Calculated properties

Sc6Pd7Al16(111) in Fm-3m by DFT (r2SCAN) (remark: on the ScAl side of (111), next to Sc) → dissociation barrier of adsorbed CH4 (r2SCAN) 0.83 eV, energy barrier for dissociating gaseous CH4 on the surface (r²SCAN) 0.627 eV, transition-state (TS) energy for CH4 splitting at the r2SCAN level 0.63 eV
VBO4 in I-4 by DFT (r2SCAN) → shear modulus 24 GPa, modulus of elasticity 52 GPa
Hf2ZrN in Cmmm, (100) surface by DFT (r2SCAN) → electron work function 4.1 eV
Ti3Nb2B6 in Cmmm by DFT (r2SCAN) → shear modulus 213 GPa, modulus of elasticity 497 GPa
Ti3GeC2 in P63/mmc, (10-10) surface by the study of adsorption in HSE06 (starting from r2SCAN's structures) → HSE06 adsorption energy of OH -1.10 eV, energy of chlorine adsorption with the Heyd–Scuseria–Ernzerhof (HSE06) functional -1.68 eV, HSE06 adsorption energy difference E_ads(Cl) − E_ads(OH) -0.581 eV
Ti4SnC3 in P6_3/mmc by DFT (r2SCAN) → average volume per atom 12 Å³ per atom
Sr2Rh3Zn in R-3m by DFT (PBEsol) → B0 104 GPa
Ti3Si2 in P4/mbm by DFT (r2SCAN) → B0 153 GPa
Ti2W2C3(31-1) in C2/m by DFT (r2SCAN) → surface energy σ 2.0 J m-2
MgSnO3 in Cmcm by hybrid DFT (HSE06) → calculated E_gap 3.8 eV; vs experimental value: MgSnO3 (phase not stated): optical gap = 3.38 eV (film, direct allowed, spray-deposited from 1:1 Mg:Sn solution, annealed at 500 C, Tauc plot)
CaAu3Sn2(201) in C2/m by DFT (r2SCAN) → surface energy σ 0.6 J m-2
In15AlTe8Se16 in Cm by HSEsol → net magnetization 0.0 μB/atom
Cd4ZnS5 in R3m by r2SCAN, averaged at 300 K, over all directions → avg. mh* 1.03 mₑ
Ca3Al2O6(010) in P1 by DFT (r2SCAN) (remark: may be polar) → surface energy σ 0.9 J m-2
CuAlSeS in I2_12_12_1 by DD-r2SCANH with spin-orbit coupling → calculated E_gap 2.9 eV
Rh(331) in Fm-3m by r2SCAN+rVV10 → surface energy σ 3.0 J m-2
La3Pd2Cu9 in Immm by r2SCAN+rVV10 → ΔHf -0.2 eV atom⁻¹
Hg2ZnTe3 in Cc, point defect Si(i) by r2SCAN+rVV10 → volume change on inserting one Si atom 18.2 Å3, change in total magnetization of the cell upon insertion of one Si atom 0.00 μB
InGa8Al7As8P8 in P1 by r2SCANh → calculated E_gap 2.0 eV
Ge2SeS in P2_1/m, point defect Si(i) by the study of a defect in DD-RSH-CAM (on r2SCAN+rVV10's structures) → depth of the defect donor level below the conduction band edge (DD-RSH-CAM functional) 0.83 eV, DD-RSH-CAM acceptor transition level of the defect relative to the valence band maximum 0.67 eV, DD-RSH-CAM depth of the defect's deepest level from the nearer band edge 0.73 eV
Hg7Cd24AuTe32 in P-43m by r2SCAN+rVV10 → average volume per atom 34 Å³ per atom
Sc12Co6In(100) in Im-3 by DFT (r2SCAN) → electron work function 3.1 eV
RhTi15S32 in R3m by DFT (r2SCAN) → ΔHf -1.4 eV atom⁻¹
TiV2O4 in Fd-3m by r2SCAN+U → calculated density 4.59 g/cm3, decomposition energy ΔEd (compound minus competing phases) -3 meV/atom
Y4ScSi2B8 in P4/mbm by DFT (r2SCAN) → calculated density 4.41 g/cm3, decomposition energy ΔEd (compound minus competing phases) 4 meV/atom, E_coh per atom 6.07 eV atom⁻¹, DOS at the Fermi level 0.28 per eV per atom
MgZn4S5 in P3m1 by hybrid DFT (HSE06) → calculated E_gap 3.5 eV
CuInI4 in I-4, point defect V(I)⁰, I-rich regime by r2SCAN+rVV10 → formation energy 2.0 eV
Tc2Fe3Al4 in P-3m1 by DFT (r2SCAN) → highest magnetic moment on any atom 2.75 μB, Js 0.35 T, magnitude of the spin polarisation of the Fermi-level density of states 6 %, min(E_non-FM) − EFM -36 meV per magnetic atom
K2Mo2O7(001) in P-1 by the study of adsorption in HSE06 (starting from r2SCAN's structures) → HSE06 adsorption energy of OH 2.92 eV
Nb2C in P-3m1 by DFT (PBEsol) → B0 232 GPa
La2MgO2Se2 in P-4m2 by DFT (r2SCAN) (remark: without LO-TO splitting) → highest optical phonon frequency at Γ 482 cm^-1
C14 MgZn2 by DFT (r2SCAN) → net magnetization 0.0 μB/atom